DFT results

When Bi substituting for Ru in RuO2 (P42/mnm) (12.5% Bi) is calculated with PBE, the DOS within ~0.4 eV of EF is 0.630 states/eV per atom. We ran LDA on a neutral vacancy on the iron sublattice in MnFe (Pm-3m, #221) (32-atom cell) and found that its DOS within ~0.4 eV of EF is 1.513 states/eV per atom, its electron spin polarization in an energy window around EF is 43.95 %, its net spin magnetisation per cell is 43.34 μB and its largest local magnetic moment (spin contribution) is 1.554 μB. When a neutral vacancy on the tantalum sublattice in TaWN2 (Pmm2, #25) (32-atom cell) is calculated with r2SCAN, the DOS within ~0.4 eV of EF is 0.261 states/eV per atom. We ran LDA on Ni4GeSi3 (Pm, #6) and found that its DOS within ~0.4 eV of EF is 0.280 states/eV per atom.